## InGaZnO4 in the amorphous state, In atom (bonded to 5 O at 2.04 to 2.29 Å), sample 1, generated by quenching, no defect introduced
LAK on r2SCAN geometries results
remark: such values missed their lab check, which had only other elements; a learned potential made the glass
C_Q(¹¹⁵In): 270 MHz

## CoSi (cobalt monosilicide) (P213), free-standing (100) slab, 0.66 nm thick,, 12 atomic layers thick, both Co/Si surface layers 1.32 Å above the subsurface Co/Si layer as cut
PBEsol on rescaled r2SCAN geometries results
remark: this method missed its lab check on elements' work functions
work function Φ: 4.72 eV

## adsorbed TiCl4 on an unsupported MoSe2 monolayer, intact molecule, surface coverage 0.66 nm^-2
r2SCAN+rVV10 results
smallest interatomic distance between non-bonded adsorbate Ti and surface Se atoms: 3.96 Å
largest change in Ti-Cl bond length on adsorption: 0.004 Å

## amorphous mixed oxide of indium, gallium and zinc in the atomic proportions 4:1:1, In atom (neighbours O at 2.05, 2.07, 2.12 and 2.26 Å; nearest metal Ga at 3.07 Å; 2.07 Å from the defect) at an O vacancy (charge +1; the missing O was bonded to 4 In; nearest metals In at 1.8 Å, In at 2.1 Å, In at 2.2 Å, In at 2.6 Å and In at 3.6 Å)
r2SCAN results
remark: not checked against measurements; a learned potential made the glass; this method's Ga and In couplings were 30 to 70% too small in two measured radicals; the isotropic part lacks core polarization; this form is never the stable one in HSE06
a_iso(¹¹⁵In): 657 MHz
¹¹⁵In HFCC (smallest-magnitude principal component): 619 MHz
¹¹⁵In HFCC (intermediate-magnitude principal component): 621 MHz
principal value of A(¹¹⁵In) with the largest magnitude: 730 MHz

## surface reaction Al(N(CH3)2)3(ads) + TiI4(ads) → Al(N(CH3)2)3I(ads) + TiI3(ads) on Al-terminated γ-TiAl(110)
harmonic transition-state theory on optB88-vdW//rev-vdW-DF2 results
remark: the same calculation in rev-vdW-DF2 missed its lab check on barriers; the program warned about an electronic state; close to its periodic image, so may depend on the cell's size
base-10 logarithm of the per-site reverse rate constant in s⁻¹ at 300 °C and unit coverages: 3.9

## surface reaction PF2_ads → PF_ads + F_ads on single-crystal Co(0001)
optB88-vdW//rev-vdW-DF2 results
remark: the same calculation in rev-vdW-DF2 missed its lab check
activation barrier relative to the adsorbed reactant: 0.73 eV

## cubic-derived (Fm-3m) ZrO2 (111) film with 4 layers of metal ions and vacuum on both sides, clean surface, symmetry-constrained
one-shot HSE06 on r2SCAN+rVV10 orbitals and geometries results
remark: not checked against measurements
polymorph energy of the bulk from which the slab was cut, measured from the monoclinic (P21/c) bulk: 174.4 meV per cation

## XeF2 on am-HfO2 with a surface OH concentration of 6.7×10¹⁴ cm⁻², intact molecule, surface coverage 0.84 nm^-2
r2SCAN+rVV10 results
remark: not checked against measurements; one small patch, and a learned potential made the glass; at best metastable, as a reacted form is lower in r2SCAN+rVV10
adsorption energy, negative when adsorption is favourable: -0.74 eV

## beta-Si3N4 (P63/m), Si on N's site, charge 0, spin 1/2, on the N site with 3 Si at a mean 1.73 Å, about C3h symmetry, nucleus: N with 3 Si at 1.71 to 1.74 Å, 3.04 Å from the atom with the most spin, mean of 6 alike
HSE06 results
remark: this charge is never the stable one
smallest-magnitude principal value of the ¹⁴N hyperfine tensor: 4.24 MHz
¹⁴N principal hyperfine coupling constant (middle by magnitude): 4.32 MHz
largest-magnitude principal value of the ¹⁴N hyperfine tensor: 6.61 MHz
core contribution to A_iso(¹⁴N): -0.53 MHz

## ionizing electron–CrO2(OH) collision in the gas phase that yields the CrO2 cation, a neutral OH fragment and 2 free electrons
B2GP-PLYP-D3(BJ)//ωB97X-D3(BJ) results
remark: not checked against measurements; the double hybrid and the other functionals disagree; spin-contaminated
thermodynamic energy threshold E_thr at 0 K: 11.36 eV

## Al1 Cu3 (Pmmn), Cu self-interstitial (Cu_i), with b the longer of the a and b axes
RPBE + transition-state theory with r2SCAN vibrations results
remark: the same calculation in r2SCAN missed its lab check on diffusion in compounds
log10 D_d ∥ c (defect diffusivity in cm²/s, T = 300 °C): -3.0

## bare RuAl(110), C atom (bonded to H and 2 C, and to 2 Ru and Al of the surface; one of 3 alike) of intact adsorbed NiCp2, coverage 1.00 per nm²
PBEsol ΔSCF on r2SCAN+rVV10 geometries results
remark: not checked against measurements; partly dissociated, with a bond stretched by over 18%
E_B(C 1s) + Φ(adsorbate-free surface) − E_B(C 1s of C bonded to 4 H in gas-phase CH4): -1.15 eV

## O vacancy close to the o-Hf0.5Zr0.5O2(100)/a-SiO2 heterointerface, 0.3 Å into the orthorhombic Hf0.5Zr0.5O2 from interface 2, total charge +1, reaction: H in the O vacancy → the vacancy + H on a nearby anion
HISS + transition-state theory with a kT/h prefactor results
remark: one path at one site in one model; not checked against measurements
log10 of the ZPE-corrected forward rate constant in s⁻¹ at 125 °C: -16.4
log10 of the ZPE-corrected forward rate constant in s⁻¹ at 400 °C: -4.2
log10 of the reverse-reaction rate per second with zero-point vibrational energy correction, 125 °C: -1.0
log10 of the reverse-reaction rate per second with zero-point vibrational energy correction, 400 °C: 4.9

## gaseous HfF4(NH3), name: amminetetrafluorohafnium
B2GP-PLYP-D3(BJ)//ωB97X-D3(BJ) results
remark: not checked against measurements; the ion is at best metastable; a dipole-bound anion wouldn't show in this basis
adiabatic electron affinity (anion is a weakly bound complex of fragments): -0.41 eV

## C (carbon) (Fd-3m), substitutional Cl dopant (ClC), charge state -1, 2 unpaired electrons, free-carrier scattering neglected
PBEsol (partly with r2SCAN force constants) + T-matrix and Boltzmann transport results
remark: the same calculation in r2SCAN missed its lab check on dopants that give free carriers; leaves out scattering by the defect's spin or reorientation; rough, as it's largely extrapolated to long waves; from a small supercell, whose images affect the defect strongly; the force constants are rough
lattice part of the thermal conductivity at 300 K with 1 × 10²¹ defects per cm³: 188 W/(m·K)

## single nitrogen vacancy near the interface of fully strained Al0.5Ga0.5N on (0001)-oriented GaN, 6.2 Å inside GaN from its N-polar (000-1) interface with Al0.5Ga0.5N (interface 2), bonded to 4 Ga
HSE06 results
remark: one site in one model; a metastable level; this method missed its lab check
(+3/+2) charge transition level above the VBM of GaN: 0.50 eV
E_c − E(+3/+2), GaN: 2.71 eV
(+3/+2) charge transition level above the VBM of Al0.5Ga0.5N: 0.72 eV
E_c − E(+3/+2), Al0.5Ga0.5N: 3.42 eV
(+2/+1) charge transition level above the VBM of GaN: 0.41 eV
E_c − E(+2/+1), GaN: 2.80 eV

## initially clean Ru(0001) after adsorption of 1.3 Cl atoms per nm², removal of one surface atom as Ru(g), A = 0.76 nm² per surface cell
rev-vdW-DF2//r2SCAN+rVV10 results
remark: not checked against measurements; an upper bound
energy required for removal at the least strongly held site found, any ligands being taken from the surface: 8.70 eV

## hydroxylated rutile SnO2(110), with 4.7 terminal OH and 4.7 bridging OH per nm², after adsorbing 6.2 HF per nm², removal of one surface atom as SnF4(g), A = 1.29 nm² per surface cell
r2SCAN+rVV10 results
remark: not checked against measurements; an upper bound; sensitive to the slab's thickness
energy required for removal at the least strongly held site found, any ligands being taken from the surface: 5.88 eV

## bridged organosilica glass (SiCOH) with 25% CH2 and 75% O bridges (simulated as Si32C16O48H32), one HF molecule, at the bottleneck of one simulation cell, within a ring of 7 Si and 7 O, centered 2.42 Å from the nearest atom of the unperturbed glass, shortest contact H···O 1.59 Å
r2SCAN+rVV10 results
remark: the glass is a bond-switching model
jump distance: 3.6 Å
greatest start-to-end displacement of an atom of the glass matrix in the activated hop: 0.2 Å
diffusion barrier of that individual hop from its less stable site, with coarser settings: 0.15 eV
E_m of that single hop from its lower-energy site (coarser settings): 0.19 eV

## Al2SiO5/GaN(0001) interface, O atom (bonded to 1 Si at 1.59 Å and 1 Al at 1.74 Å with an angle of 117°; 5.3 Å into the amorphous Al2SiO5 from the interface at the N face (000-1) of GaN) in a stack
HSE06 ΔSCF results
remark: atoms' shifts narrowly missed their lab check; one small model of the interface
O 1s core-level shift with respect to the mean binding energy in the a-Al2SiO5 interior: -0.94 eV

## reaction Al(CH3CH(CH2)CH3)3* + Ti(N(CH3)2)2Cl2* → Al(CH3CH(CH2)CH3)3Cl* + Ti(N(CH3)2)2Cl* on Al-terminated Al3Ti(110)
harmonic transition-state theory on r2SCAN+rVV10//rev-vdW-DF2 results
remark: the same calculation in rev-vdW-DF2 missed its lab check on barriers
log10 of the forward rate coefficient in s⁻¹ per surface site at 200 °C, for unit coverages of the reactants: 8.0
log10 of the forward rate coefficient in s⁻¹ per surface site at 300 °C, for unit coverages of the reactants: 9.2
log10 of the forward rate coefficient in s⁻¹ per surface site at 400 °C, for unit coverages of the reactants: 10.1
base-10 logarithm of the per-site reverse rate constant in s⁻¹ at 300 °C and unit coverages: 7.7

## Rh (rhodium) (Fm-3m), free-standing (100) slab, 1.14 nm thick,, 6 atomic layers thick, top surface covered by an ordered nitrogen overlayer at 6.9 atoms nm⁻², T = 300 K, current ∥ [011]
PBEsol on rescaled r2SCAN geometries results
remark: not checked against measurements
conductance per unit width in the ballistic limit: 21.3 G₀/nm
specific ballistic conductance G_b/A: 1.46 ×10¹⁵ S/m²
ballistic conductance per area normalized to the bulk value: 0.626
fraction of bulk conductivity at the same constant scattering time: 0.384
ballistic conductance normalised by that of the bare film for the same transport direction: 0.778

## (0001)-oriented wurtzite-phase ZnO, surface-hydroxylated to 5.6 bridging OH groups/nm², O atom (bonded to Mo) of intact adsorbed MoO2Cl2, adsorbate coverage of 0.92 per nm²
PBEsol ΔSCF on r2SCAN+rVV10 geometries results
remark: not checked against measurements; the slab has an unscreened polarization field; partly dissociated, with a bond stretched by over 18%; a bond of the surface opens; less sure, as electrons probably drifted into a level that the hole pulls down
O 1s BE shift (reference: O attached to Mo in MoO2Cl2 vapor): -4.16 eV

## clean Si(001)-2×1, with its top layer of Ge, neutral P atom on Si's site, 2.36 nm² cell
RPBE//r2SCAN+rVV10 results
remark: r2SCAN+rVV10 missed its lab check; may include the trapping of the dopant's carrier
E_seg(9→2), negative = favourable: -0.55 eV
segregation energy from layer 9 to layer 3 (between dimer rows), negative if favorable: -0.10 eV
segregation energy from layer 9 to layer 3 (beneath a dimer row), negative if favorable: -0.39 eV
layer-9-to-layer-4 segregation energy, inter-row position, negative values favour segregation: -0.12 eV
segregation energy from the ninth to the fourth atomic layer (under a dimer row), negative if favourable: -0.38 eV
sixth-layer segregation energy, referenced to the ninth layer, negative if favourable: -0.12 eV

## reaction CH4* → CH3* + H* on Al/Ni-terminated NiAl(110) precovered with 5.3 CH3 per nm², lateral cell area: 0.94 nm²
harmonic transition-state theory on optB88-vdW//rev-vdW-DF2 results
remark: the same calculation in rev-vdW-DF2 missed its lab check on clean surfaces' barriers
log10 of the forward rate coefficient in s⁻¹ at 200 °C: -4.5
log10 of the forward rate coefficient in s⁻¹ at 300 °C: -1.9
log10 of the forward rate coefficient in s⁻¹ at 400 °C: 0.0
base-10 logarithm of the per-site reverse rate constant in s⁻¹ at 300 °C and unit coverages: 5.8
base-10 logarithm of the reaction probability per incident gas molecule at 300 °C, if not blocked by the layer: -12.7

## w-aluminum nitride, vacancy–B complex (VN–BAl), charge-state-specific ground-state geometry
r2SCAN results
remark: not checked against measurements
V_rel (q = 0): -8.5 Å³
dE_f/dε for biaxial strain in the (001) plane, tension positive, q = 0: 132 meV/%
lowest slope of formation energy vs. tensile strain among defect orientations, uniaxial stress along [100], charge 0: 6 meV/%
strain derivative of the defect formation energy for uniaxial stress along [100] (tensile strain positive), charge state 0, maximum over defect orientations: 131 meV/%

## diamond cubic silicon, diffusion of the Ga_Si-Va_Si complex, path: the lowest for long-range travel, charge -1
r2SCAN results
remark: this method missed its lab check
energy barrier to migration with the cell volume changed hydrostatically by -1.5%: 1.054 eV
energy barrier to migration with the cell volume changed hydrostatically by +1.5%: 1.309 eV
activation energy for migration in the most favorable orientation, (001) biaxial strain of +2%: 1.382 eV
E_m under [110] uniaxial stress at -1% strain (most favourable orientation): 1.085 eV
E_m under [110] uniaxial stress at +1% strain (most favourable orientation): 1.185 eV

## added Ru atom in a-TaB2, atom relaxed after insertion at the largest voids, unweighted mean over sites
r2SCAN results
remark: this method missed its lab check; a learned potential made the glass; single hops understate the barrier to diffusion
minimum single-hop barrier: 1.83 eV
solution energy at the saddle point of the lowest-barrier hop, relative to bulk Ru: 2.09 eV

## In-P bond breaking by H2SO4(aq) in InP modeled as an In(OH)2(H2O)-PH2 cluster, 1 M pre-complexed etchant, +3 explicit H2O, new metal-ligand bond forms first
ωB97M-V/C-PCM//B3LYP-D4 results
remark: this method missed its lab check; the metal has fewer neighbors than in many solids, so may react far more easily than its film; the metal may hold too few waters; ωB97M-V's barriers on metals are below measured ones
activation free energy at 25 °C (largest rise from the reactants or any earlier minimum): 78.9 kJ mol⁻¹
log10 k (Eyring, per bond, k in s⁻¹, 25 °C, 1 M preassociated etchant): -1.0

## α-quartz SiO2(0001) at a coverage of 9.7 F nm⁻², etch step (*O)2SiF2 + HF(g) + NH3(g) → (*O)SiF3 + *OH + NH3(g) (HF breaking the Si-O back bond, with NH3 as the proton's relay), 1.44 nm² slab model
HSE06-D3(BJ)//r2SCAN+rVV10 results
remark: one edge is a state of the slab's back; the saddle covers only a later part of the step
theoretical HOMO–LUMO gap of the thin slab at the transition state, including surface states: 7.35 eV

## dissociation of gaseous LaO(OH) into LaO and OH
r2SCAN-D4//ωB97X-D3(BJ) results
remark: not checked against measurements
BDE at 0 K: 4.71 eV

## Ti at the Σ7 symmetric tilt GB with (321) boundary plane and [-111] rotation axis in fcc Ir, solute concentration at the boundary of 1 atom/0.83 nm²
r2SCAN results
remark: only its sign was checked against measurements
ΔW_sep per solute atom (Rice-Wang), as-cleaved solute site, negative for embrittlement: 0.25 eV
change in work of separation per unit area (solute left in its as-cleaved position): 0.05 J/m2